Calculated properties

trigonal lead lanthanum titanium oxide (PbLa4Ti4O15) (P-3c1) / r2SCAN, of the electrons alone, at long wavelengths / refractive index anisotropy (Δn): 0.148 / refractive index (RI): 2.422
monoclinic sodium lithium palladium carbide (Na3LiPd2C8) (Pm) / HSE06, of the electrons alone, at long wavelengths / refractive index anisotropy (Δn): 0.585 / refractive index (RI): 2.030
trigonal BSO4F (P3) / r2SCAN, of the electrons alone, at long wavelengths / refractive index anisotropy (Δn): 0.051 / refractive index (RI): 1.488
tetragonal GeS2 (P4_2/nmc) / r2SCAN, of the electrons alone, at long wavelengths / refractive index anisotropy (Δn): 0.229 / refractive index (RI): 2.372 [experimental value: GeS2 (amorphous): refractive index 2.1635 (at 532 nm)]
monoclinic Al2MgSiP4 (Pc) / r2SCAN, of the electrons alone, at long wavelengths / refractive index anisotropy (Δn): 0.055 / refractive index (RI): 2.743
rhombohedral As2Te2Se (R-3m) / HSE06+D3, of the electrons alone, at long wavelengths / refractive index anisotropy (Δn): 1.598 / refractive index (RI): 6.219
BaSr7Ga4Nb4O24 (P3m1) / PBE0, of the electrons alone, at long wavelengths / refractive index anisotropy (Δn): 0.026 / refractive index (RI): 2.017
NaBiS2 (C2/c) / r2SCAN, of the electrons alone, at long wavelengths / refractive index anisotropy (Δn): 0.638 / refractive index (RI): 3.073
Hf3GeO8 (I-42m) / r2SCAN, of the electrons alone, at long wavelengths / refractive index anisotropy (Δn): 0.078 / refractive index (RI): 2.126
monoclinic Mg3Te2Se (Cc) / HSEsol, of the electrons alone, at long wavelengths / refractive index anisotropy (Δn): 0.004 / refractive index (RI): 2.200
rhombohedral Li2SiC3N6 (R-3c) / r2SCANh, of the electrons alone, at long wavelengths / refractive index anisotropy (Δn): 0.532 / refractive index (RI): 1.885
anatase TiO2 (I41/amd) / r2SCAN, of the electrons alone, at long wavelengths / refractive index anisotropy (Δn): 0.090 / refractive index (RI): 2.452 [experimental value: size of the birefringence 0.073 (anatase, at 589 nm), refractive index 2.6 (anatase, at 589 nm, natural mineral)]